Calculated properties

When a sheet of MgPbBr4 [P2/m] (1 layer) is calculated with r2SCAN+rVV10, the heat of formation is -1.5 eV atom⁻¹.
We ran DFT-PBEsol on the (110) surface of Hf<sub>5</sub>Ru<sub>4</sub>In [P4/mmm] (6.7-Å-thick slab) and found that its work function Φ is 4.4 eV.
We ran SOGGA on the (010) surface of Ti5V3C2N2 [Cm] (6.8 Å film) (remark: doubtful: it includes the strain energy of another functional's geometry) and found that its surface energy per unit area is 2.7 J/m².
We ran MACE-MPA-0+D3(BJ) (machine-learned potential) on an isolated sheet of MgVI<sub>4</sub> [P2/m] (2 layers thick) and found that its cleaving energy is 0.2 J/m².
We ran r2SCAN+D3(BJ) on a sheet of GaAlSeS [P3m1] (1 layer) (remark: doubtful) and found that its electron affinity (EA) is 3.3 eV.
We ran TASK on Sr<sub>2</sub>Pt<sub>3</sub>PdAl<sub>4</sub> [P-4m2] and found that its density of states within about 0.4 eV of the Fermi energy is 0.410 states/eV per atom.
When neutral interstitial O (O<sub>i</sub>) in TaCrP [P31m] (relative to the pure elements, supercell of 27 atoms) is calculated with DFT-PBEsol, the E<sub>form</sub> is -0.8 eV.
When the (11-20) surface of Ba<sub>6</sub>Sr<sub>8</sub>Ni [R-3] (11.3-Å-thick slab) is calculated with DFT (r2SCAN), the surface energy per unit area is 0.4 J/m².